Compound; Symmetry; Case; Theory; Remark; Result
In2Sn2O7; Fd-3m; hole carriers; r2SCAN+SOC; The undoped crystal's own electrons and holes change the coefficient by 10 μV/K or more up to 10¹⁸ per cm³ at 900 K, and the second set's often at heavier doping and lower temperature too. Those values hang on the gap, and on giving electrons and holes the same relaxation time. r2SCAN usually makes a gap too narrow. HSE06 gives these bands a gap of 1.96 eV; "Seebeck coefficient at 300 K (doping 1e+18 per cm³) 663 μV/K; Seebeck coefficient at 300 K (doping 1e+19 per cm³) 465 μV/K; Seebeck coefficient at 300 K (doping 1e+20 per cm³) 272 μV/K; Seebeck coefficient at 300 K (doping 1e+21 per cm³) 105 μV/K"
kesterite Ag2ZnSnS4; -; mobile electrons; r2SCAN+SOC; -; "Seebeck coefficient at 300 K (doping 1e+18 per cm³) -262 μV/K; Seebeck coefficient at 300 K (doping 1e+19 per cm³) -101 μV/K; Seebeck coefficient at 300 K (doping 1e+20 per cm³) -29 μV/K"
CaCdGe; P-62m; mobile electrons; HSE06+SOC; -; "Seebeck coefficient at 300 K (doping 1e+18 per cm³) -8 μV/K; Seebeck coefficient at 300 K (doping 1e+19 per cm³) -10 μV/K; Seebeck coefficient at 300 K (doping 1e+20 per cm³) -58 μV/K; Seebeck coefficient at 300 K (doping 1e+21 per cm³) -47 μV/K"
AgScCr2O8; I-4m2; holes; r2SCAN+SOC; The undoped crystal's own electrons and holes change the coefficient by 10 μV/K or more up to 10¹⁸ per cm³ at 600 K and up to 10¹⁹ at 900 K, and the second set's often at heavier doping and lower temperature too. Those values, of which some even have their sign reversed, hang on the gap, and on giving electrons and holes the same relaxation time. r2SCAN usually makes a gap too narrow. HSE06 gives these bands a gap of 1.73 eV; "Seebeck coefficient at 300 K (doping 1e+18 per cm³) 614 μV/K; Seebeck coefficient at 300 K (doping 1e+19 per cm³) 417 μV/K; Seebeck coefficient at 300 K (doping 1e+20 per cm³) 226 μV/K; Seebeck coefficient at 300 K (doping 1e+21 per cm³) 79 μV/K"
CaCl2·2H2O; Pbcn; electrons; HSE06+SOC; -; "Seebeck coefficient at 300 K (doping 1e+18 per cm³) -391 μV/K; Seebeck coefficient at 300 K (doping 1e+19 per cm³) -202 μV/K; Seebeck coefficient at 300 K (doping 1e+20 per cm³) -62 μV/K"
AgCuZnSiTe4; I-4; electrons; r2SCAN+SOC; The undoped crystal's own electrons and holes change the coefficient by 10 μV/K or more up to 10¹⁸ per cm³ at 600 K and up to 10¹⁹ at 900 K, and the second set's often at heavier doping and lower temperature too. Those values hang on the gap, and on giving electrons and holes the same relaxation time. r2SCAN usually makes a gap too narrow. HSE06 gives these bands a gap of 0.79 eV; "Seebeck coefficient at 300 K (doping 1e+18 per cm³) -349 μV/K; Seebeck coefficient at 300 K (doping 1e+19 per cm³) -184 μV/K; Seebeck coefficient at 300 K (doping 1e+20 per cm³) -65 μV/K; Seebeck coefficient at 300 K (doping 1e+21 per cm³) -29 μV/K"
buetschliite (K2Ca(CO3)2); -; hole carriers; r2SCAN+SOC; -; "Seebeck coefficient at 300 K (doping 1e+18 per cm³) 642 μV/K; Seebeck coefficient at 300 K (doping 1e+19 per cm³) 445 μV/K; Seebeck coefficient at 300 K (doping 1e+20 per cm³) 251 μV/K; Seebeck coefficient at 300 K (doping 1e+21 per cm³) 92 μV/K"
Sr2(CN2)F2; P-3m1; hole carriers; HSE06+SOC; The holes are so heavy that they may hop rather than move in bands, which the calculation assumes; "Seebeck coefficient at 300 K (doping 1e+18 per cm³) 858 μV/K; Seebeck coefficient at 300 K (doping 1e+19 per cm³) 660 μV/K; Seebeck coefficient at 300 K (doping 1e+20 per cm³) 462 μV/K; Seebeck coefficient at 300 K (doping 1e+21 per cm³) 266 μV/K"
ordered Mg0.5Hg0.5SnP2; I-4; mobile electrons; r2SCAN+SOC; -; "Seebeck coefficient at 300 K (doping 1e+18 per cm³) -204 μV/K; Seebeck coefficient at 300 K (doping 1e+19 per cm³) -69 μV/K; Seebeck coefficient at 300 K (doping 1e+20 per cm³) -49 μV/K"
Rb2ZnH4; Pnma; holes; HSE06+SOC; -; "Seebeck coefficient at 300 K (doping 1e+18 per cm³) 672 μV/K; Seebeck coefficient at 300 K (doping 1e+19 per cm³) 474 μV/K; Seebeck coefficient at 300 K (doping 1e+20 per cm³) 277 μV/K; Seebeck coefficient at 300 K (doping 1e+21 per cm³) 96 μV/K"
CdC6O4Cl2·3H2O; C2/c; holes; HSE06+SOC; The holes are so heavy that they may hop rather than move in bands, which the calculation assumes; "Seebeck coefficient at 300 K (doping 1e+18 per cm³) 697 μV/K; Seebeck coefficient at 300 K (doping 1e+19 per cm³) 499 μV/K; Seebeck coefficient at 300 K (doping 1e+20 per cm³) 300 μV/K; Seebeck coefficient at 300 K (doping 1e+21 per cm³) 105 μV/K"
Sr2Zn2O2SeS; P3m1; hole carriers; r2SCAN+SOC; -; "Seebeck coefficient at 300 K (doping 1e+18 per cm³) 462 μV/K; Seebeck coefficient at 300 K (doping 1e+19 per cm³) 265 μV/K; Seebeck coefficient at 300 K (doping 1e+20 per cm³) 87 μV/K; Seebeck coefficient at 300 K (doping 1e+21 per cm³) 38 μV/K"
fergusonite LaNbO4; C2/c; mobile electrons; HSE06+SOC; -; "Seebeck coefficient at 300 K (doping 1e+18 per cm³) -579 μV/K; Seebeck coefficient at 300 K (doping 1e+19 per cm³) -384 μV/K; Seebeck coefficient at 300 K (doping 1e+20 per cm³) -212 μV/K; Seebeck coefficient at 300 K (doping 1e+21 per cm³) -96 μV/K"
LiBaPO4; P31c; holes; r2SCAN+SOC; -; "Seebeck coefficient at 300 K (doping 1e+18 per cm³) 676 μV/K; Seebeck coefficient at 300 K (doping 1e+19 per cm³) 478 μV/K; Seebeck coefficient at 300 K (doping 1e+20 per cm³) 288 μV/K; Seebeck coefficient at 300 K (doping 1e+21 per cm³) 128 μV/K"
Ti2NiRuSb2; I-42d; mobile electrons; HSE06+SOC; -; "Seebeck coefficient at 300 K (doping 1e+18 per cm³) -535 μV/K; Seebeck coefficient at 300 K (doping 1e+19 per cm³) -339 μV/K; Seebeck coefficient at 300 K (doping 1e+20 per cm³) -158 μV/K; Seebeck coefficient at 300 K (doping 1e+21 per cm³) -47 μV/K"
Ge2As2Te5; P-3m1; hole carriers; HSE06+SOC; -; "Seebeck coefficient at 300 K (doping 1e+18 per cm³) 488 μV/K; Seebeck coefficient at 300 K (doping 1e+19 per cm³) 301 μV/K; Seebeck coefficient at 300 K (doping 1e+20 per cm³) 157 μV/K; Seebeck coefficient at 300 K (doping 1e+21 per cm³) 44 μV/K"
B1 MgO; -; mobile electrons; HSE06+SOC; -; "Seebeck coefficient at 300 K (doping 1e+18 per cm³) -362 μV/K; Seebeck coefficient at 300 K (doping 1e+19 per cm³) -175 μV/K; Seebeck coefficient at 300 K (doping 1e+20 per cm³) -50 μV/K"
BaMg2(PO4)2; R-3; electrons; r2SCAN+SOC; -; "Seebeck coefficient at 300 K (doping 1e+18 per cm³) -389 μV/K; Seebeck coefficient at 300 K (doping 1e+19 per cm³) -199 μV/K; Seebeck coefficient at 300 K (doping 1e+20 per cm³) -61 μV/K"
CuHg2GaS4; I-4; hole carriers; HSE06+SOC; -; "Seebeck coefficient at 300 K (doping 1e+18 per cm³) 592 μV/K; Seebeck coefficient at 300 K (doping 1e+19 per cm³) 395 μV/K; Seebeck coefficient at 300 K (doping 1e+20 per cm³) 208 μV/K; Seebeck coefficient at 300 K (doping 1e+21 per cm³) 67 μV/K"
Sr3Ga3N5; P-1; mobile electrons; r2SCAN+SOC; -; "Seebeck coefficient at 300 K (doping 1e+18 per cm³) -307 μV/K; Seebeck coefficient at 300 K (doping 1e+19 per cm³) -131 μV/K; Seebeck coefficient at 300 K (doping 1e+20 per cm³) -35 μV/K"
C5H12CuIN2S; P-1; hole carriers; HSE06+SOC; -; "Seebeck coefficient at 300 K (doping 1e+18 per cm³) 669 μV/K; Seebeck coefficient at 300 K (doping 1e+19 per cm³) 471 μV/K; Seebeck coefficient at 300 K (doping 1e+20 per cm³) 278 μV/K; Seebeck coefficient at 300 K (doping 1e+21 per cm³) 116 μV/K"
MoAl3; C2/m; hole carriers; HSE06+SOC; -; "Seebeck coefficient at 300 K (doping 1e+18 per cm³) -40 μV/K; Seebeck coefficient at 300 K (doping 1e+19 per cm³) 239 μV/K; Seebeck coefficient at 300 K (doping 1e+20 per cm³) 139 μV/K; Seebeck coefficient at 300 K (doping 1e+21 per cm³) 43 μV/K"
Al2CO; R-3m; holes; HSE06+SOC; -; "Seebeck coefficient at 300 K (doping 1e+18 per cm³) 613 μV/K; Seebeck coefficient at 300 K (doping 1e+19 per cm³) 415 μV/K; Seebeck coefficient at 300 K (doping 1e+20 per cm³) 216 μV/K; Seebeck coefficient at 300 K (doping 1e+21 per cm³) 43 μV/K"
Cu3PO4; P-43m; electrons; HSE06+SOC; -; "Seebeck coefficient at 300 K (doping 1e+18 per cm³) -394 μV/K; Seebeck coefficient at 300 K (doping 1e+19 per cm³) -204 μV/K; Seebeck coefficient at 300 K (doping 1e+20 per cm³) -63 μV/K"
half-Heusler NdPdBi; -; hole carriers; r2SCAN+SOC; The undoped crystal's own electrons and holes change the coefficient by 10 μV/K or more up to 10¹⁹ per cm³ at 300 K, up to 10¹⁹ at 600 K and up to 10²⁰ at 900 K, and the second set's often at heavier doping and lower temperature too. Those values, of which some even have their sign reversed, hang on the gap, and on giving electrons and holes the same relaxation time. In the DFT code and without spin-orbit coupling, HSE06 gives these bands a gap of 0.35 eV; "Seebeck coefficient at 300 K (doping 1e+18 per cm³) 95 μV/K; Seebeck coefficient at 300 K (doping 1e+19 per cm³) 181 μV/K; Seebeck coefficient at 300 K (doping 1e+20 per cm³) 66 μV/K"
Rb2SiF6; Fm-3m; hole carriers; r2SCAN+SOC; The holes are so heavy that they may hop rather than move in bands, which the calculation assumes; "Seebeck coefficient at 300 K (doping 1e+18 per cm³) 871 μV/K; Seebeck coefficient at 300 K (doping 1e+19 per cm³) 673 μV/K; Seebeck coefficient at 300 K (doping 1e+20 per cm³) 474 μV/K; Seebeck coefficient at 300 K (doping 1e+21 per cm³) 275 μV/K"
α-UO2(OH)2; -; mobile electrons; r2SCAN+SOC; The electrons are so heavy that they may hop rather than move in bands, which the calculation assumes; "Seebeck coefficient at 300 K (doping 1e+18 per cm³) -736 μV/K; Seebeck coefficient at 300 K (doping 1e+19 per cm³) -538 μV/K; Seebeck coefficient at 300 K (doping 1e+20 per cm³) -340 μV/K; Seebeck coefficient at 300 K (doping 1e+21 per cm³) -144 μV/K"
o-MgB12C2; -; mobile electrons; r2SCAN+SOC; -; "Seebeck coefficient at 300 K (doping 1e+18 per cm³) -548 μV/K; Seebeck coefficient at 300 K (doping 1e+19 per cm³) -354 μV/K; Seebeck coefficient at 300 K (doping 1e+20 per cm³) -181 μV/K; Seebeck coefficient at 300 K (doping 1e+21 per cm³) -46 μV/K"
BaSr3Sb2O; I4mm; hole carriers; r2SCAN+SOC; The undoped crystal's own electrons and holes change the coefficient by 10 μV/K or more up to 10¹⁸ per cm³ at 900 K, and the second set's often at heavier doping and lower temperature too. Those values hang on the gap, and on giving electrons and holes the same relaxation time. r2SCAN usually makes a gap too narrow. HSE06 gives these bands a gap of 1.13 eV; "Seebeck coefficient at 300 K (doping 1e+18 per cm³) 416 μV/K; Seebeck coefficient at 300 K (doping 1e+19 per cm³) 226 μV/K; Seebeck coefficient at 300 K (doping 1e+20 per cm³) 70 μV/K; Seebeck coefficient at 300 K (doping 1e+21 per cm³) 24 μV/K"
Mg3ZnO4; Cmmm; electrons; r2SCAN+SOC; -; "Seebeck coefficient at 300 K (doping 1e+18 per cm³) -352 μV/K; Seebeck coefficient at 300 K (doping 1e+19 per cm³) -167 μV/K; Seebeck coefficient at 300 K (doping 1e+20 per cm³) -47 μV/K"
HoIrSi3; I4mm; hole carriers; r2SCAN+SOC; The undoped crystal's own electrons and holes change the coefficient by 10 μV/K or more up to 10²¹ per cm³ at 300 K, up to 10²¹ at 600 K and up to 10²¹ at 900 K, and the second set's often at heavier doping and lower temperature too. Those values hang on the overlap, and on giving electrons and holes the same relaxation time. In the DFT code and without spin-orbit coupling, HSE06 gives these bands no gap; "Seebeck coefficient at 300 K (doping 1e+18 per cm³) 2 μV/K; Seebeck coefficient at 300 K (doping 1e+19 per cm³) 2 μV/K; Seebeck coefficient at 300 K (doping 1e+20 per cm³) 2 μV/K; Seebeck coefficient at 300 K (doping 1e+21 per cm³) 2 μV/K"
Sn2SeS3; Pm; holes; HSE06+SOC; -; "Seebeck coefficient at 300 K (doping 1e+18 per cm³) 556 μV/K; Seebeck coefficient at 300 K (doping 1e+19 per cm³) 359 μV/K; Seebeck coefficient at 300 K (doping 1e+20 per cm³) 172 μV/K; Seebeck coefficient at 300 K (doping 1e+21 per cm³) 41 μV/K"